First-principles data

bilayer of α-In2Se3-type Ga2Te3 (fourfold side down) in AbBcA CbBaC stacking, sites lettered from the bottom, anions in capitals; r²SCAN+rVV10 (remark: not checked against measurements; rough, as the gap is nearly or fully closed; a layer's own planes slip at some shifts, so it may keep its form only by symmetry); energy relative to AbBcA BaAcB stacking: -1.47 meV per unit cell; electrostatic potential step (vacuum above minus below): -1236.5 mV; electron transfer from the lower layer to the upper: -12.30 ×10¹² cm⁻²
bilayer of α-In2Se3-type Al2Se3 (fourfold side down) in AbBcA AcCbA stacking, sites lettered from the bottom, anions in capitals; rev-vdW-DF2 (remark: not checked against measurements; rough, as the gap is nearly or fully closed; sensitive to the choice of valence shells); energy relative to AbBcA BaAcB stacking: 72.29 meV per unit cell; interlayer spacing between the facing atomic planes: 3.877 Å